First-principles data

- Cs2InCrI6 (Fm-3m): MVS (remark: not the ground state) maximum local spin moment 3.385 μB
- Ca2 H2 O3 (P-3m1, no. 164), under uniaxial strain of +0.8% in the [11-20] direction: r2SCAN+rVV10 onset of the high-absorption region (α ≥ 10/μm) 5.595 eV, reflectivity R(λ = 589 nm) 7.153 %, RI at 589 nm 1.730, k at 589 nm 0.000, RI at 193 nm 1.905, k at 193 nm 0.439
- Cd4 Hg1 S6 Zn1 (P3m1, no. 156): B3LYP calculated direct gap Eg,dir 2.036 eV
- sulfur(VI) oxide (P2₁/c, no. 14), under uniaxial strain of +1% in the [001] direction: r2SCAN+D3(BJ) maximum distance from S to its first-shell neighbors 1.401 Å, average Poisson strain -0.141 %
- Ag2 Ge1 S1 Se2 (Cmc2₁, no. 36), (001) plane strained biaxially by +1.2%: hybrid DFT (HSE06) calculated band-gap energy 1.24 eV
- Ge2 La2 Te7 (C2/m, no. 12): PET-OMat-S (machine-learned potential) E_f -0.58 eV atom⁻¹
- Nb2 Re7 (P-3m1, no. 164): DFT (r2SCAN) calculated band-gap energy 0.00 eV
- Ca1 Hf1 N2 (Imma, no. 74), P-1 atomic arrangement: DFT (PBEsol) E_f -1.61 eV atom⁻¹